Computed values

gas-phase dissociative ionization e⁻ + Pd(MeCp)(allyl) → Pd(MeCp) + allyl⁺ + 2 e⁻ | r²SCAN-D4//ωB97X-D3(BJ) (remark: not checked against measurements) | thermodynamic energy threshold E$_{thr}$ at 0 K: 11.42 eV
amorphous mixed oxide of indium, gallium and zinc in the atomic proportions 1:4:1, O atom (bonded to 3 Ga; 2.83 Å from the defect) at interstitial H (charge -1; as H on metal; nearest metals Ga at 1.6 Å, Ga at 2.1 Å, In at 3.1 Å, Ga at 3.3 Å and Ga at 3.4 Å) | r²SCAN (remark: such values missed their lab check; a learned potential made the glass; usually not the lowest form at this charge; includes a lasting rearrangement of the glass) | nuclear quadrupole coupling constant C_Q of ¹⁷O: 4.84 MHz | EFG asymmetry parameter η: 0.30
α-cristobalite SiO2(101) with 4.9 F per nm², N atom (bonded to 2 C and Hf, and to Si of the surface) of intact adsorbed Hf(NEtMe)4, coverage 0.61 per nm² | PBEsol ΔSCF on r²SCAN+rVV10 geometries (remark: not checked against measurements) | N 1s BE shift with respect to N attached to 2 C and one Hf in gas-phase tetrakis(ethylmethylamino)hafnium: 2.14 eV
amorphous In-Ga-Zn oxide (In:Ga:Zn = 3:2:1), H atom (of a hydroxyl; nearest O at 1.002 and 1.71 Å; its O has In at 2.20 Å (which has 6 O), In at 2.21 Å (5 O)) at interstitial H (charge +1; as a hydroxyl; nearest metals In at 2.4 Å, In at 2.6 Å, Ga at 3.0 Å, In at 3.1 Å and In at 3.3 Å) | HSE06 on r²SCAN geometries (remark: such values missed their lab check, which had only other elements; a learned potential made the glass) | ²H C_Q: 0.192 MHz | EFG asymmetry parameter η: 0.12
a 2-atom Bi cluster on bare GaN(10-10), lowest flat-lying form | r²SCAN+rVV10 | shortest Bi-Bi distance in the cluster: 3.08 Å | minimum distance to surface N atoms: 2.30 Å | overall charge state of the cluster from Bader charge analysis: 0.57 e | Σm_Hirshfeld over the cluster atoms (spin only): 0.0 μ_B | metal–support adhesion energy of the whole cluster, with the free cluster held in its adsorbed shape (positive if bound): 3.74 eV
gaseous SnCl4(thf), name: tetrachloro(tetrahydrofuran)tin | G0W0@ωB97X-D3(BJ)//ωB97X-D3(BJ) | vertical ionization energy from occupied level 1 (counted from the HOMO, degenerate levels as one): 11.2 eV
Ga vacancy near the Al$_2$O$_3$/In$_{0.5}$Ga$_{0.5}$As(110) interface, 5.0 Å into the In0.5Ga0.5As from interface 1, the upper (110) face of In0.5Ga0.5As against Al2O3, at a site bonded to 4 As, Fermi level at the VBM of In0.5Ga0.5As, against α-Ga | HSE06 (remark: one site in one model; includes a wider rearrangement of the stack; not converged with the cell's size; a hybrid's energy for a metal is a doubtful reference; not checked against measurements) | E^f (q = -3): 4.14 eV
hydroxyl-terminated α-Al$_2$O$_3$(0001) at a bridging OH coverage of 15.3 nm⁻², C atom (in a molecule with no bond to the surface; bonded to 3 H and Si; one of 2 alike) of intact adsorbed SiMe2(NMe2)2, coverage 0.73 per nm² | r²SCAN ΔSCF on r²SCAN+rVV10 geometries (remark: not checked against measurements) | C 1s BE shift referenced to C attached to 3 H and one Si in BDMADMS vapor: -0.65 eV | initial-state C 1s binding-energy shift vs. C bound to 3 H and Si in gas-phase bis(dimethylamino)dimethylsilane: 0.13 eV | relaxation part of the C 1s BE shift with respect to C bonded to 3 H and one Si in gas-phase BDMADMS: -0.78 eV